Computed values

1. C5Ge3PbSi4Sn3 in Pm, #6: DFT-r2SCAN density of states N(E) averaged over approximately EF ± 0.4 eV 0.166 states/eV per atom, excess enthalpy over a mechanical mixture of Pm Sn4Si4C5Ge3 and Pm Pb4Si4C5Ge3 -22.36 meV/atom
2. ordered W0.5Mo0.5Ge0.5Si1.5 in P4mm, #99, Ge_Mo^{0}, 24-atom supercell: DFT-PBE density of states N(E) averaged over approximately EF ± 0.4 eV 0.308 states/eV per atom
3. LuCu5 in F-43m, neutral Cu vacancy (16-fold site), 24-atom cell: DFT-PBE density of states N(E) averaged over approximately EF ± 0.4 eV 0.468 states/eV per atom
4. AlBNSb in P3m1, neutral Al vacancy, 36-atom cell: DFT (LDA) density of states N(E) averaged over approximately EF ± 0.4 eV 0.104 states/eV per atom
5. ordered W0.5Mo0.5N in P3m1, #156: DFT-PBEsol density of states N(E) averaged over approximately EF ± 0.4 eV 0.368 states/eV per atom
6. platinum in Fm-3m, #225, H_i^{0}, 27-atom supercell: DFT-r2SCAN density of states N(E) averaged over approximately EF ± 0.4 eV 1.330 states/eV per atom
7. ordered Zr0.25Ti0.75Si2 in Amm2, #38, Sb_Si (next to 4 Si and 4 Ti), 1 out of 24: r²SCAN+SOC density of states N(E) averaged over approximately EF ± 0.4 eV 0.306 states/eV per atom
8. MnP-type PtGe in Pnma, Sn substituting for Ge, 1 in 16: DFT-PBEsol density of states N(E) averaged over approximately EF ± 0.4 eV 0.274 states/eV per atom
9. CaCuO2 in P4/mmm, #123, Bi_Cu, 1 out of 8: DFT-PBEsol density of states N(E) averaged over approximately EF ± 0.4 eV 0.162 states/eV per atom
10. PtSeTe in Cm, #8, Br_Te (site 1 of 3), 1 out of 9: DFT-PBEsol density of states N(E) averaged over approximately EF ± 0.4 eV 0.380 states/eV per atom
11. Al8Cr4Th in I4/mmm, #139, Co_Cr, 25% Co-doped: vdW-DF-cx density of states N(E) averaged over approximately EF ± 0.4 eV 0.715 states/eV per atom, spin polarisation in the vicinity of the Fermi level -6.71 %, net spin magnetic moment per cell 4.316 μ_B, maximum spin magnetic moment on a single atom 2.214 μ_B
12. L12 Pd3Pt in Pm-3m, #221: LAK (remark: doubtful) density of states N(E) averaged over approximately EF ± 0.4 eV 1.556 states/eV per atom
13. Si3GeSn2 in P3m1: PBE+SOC density of states N(E) averaged over approximately EF ± 0.4 eV 0.045 states/eV per atom
14. hafnium trialuminide in C2/m, #12: DFT-r2SCAN density of states N(E) averaged over approximately EF ± 0.4 eV 0.251 states/eV per atom
15. HfTaS2Se2 in Pm, neutral S vacancy (next to 2 Hf and 1 Ta), 24-atom cell: PBE+D3(BJ) density of states N(E) averaged over approximately EF ± 0.4 eV 0.409 states/eV per atom
16. Mn3Fe3Si2 in R3m, Cr substituting for Mn (next to 4 Fe and 4 Mn), 8.33% Cr: DFT-PBE (remark: doubtful) density of states N(E) averaged over approximately EF ± 0.4 eV 0.814 states/eV per atom, spin polarisation in the vicinity of the Fermi level 39.97 %, net spin magnetic moment per cell 18.68 μ_B, maximum spin magnetic moment on a single atom 2.413 μ_B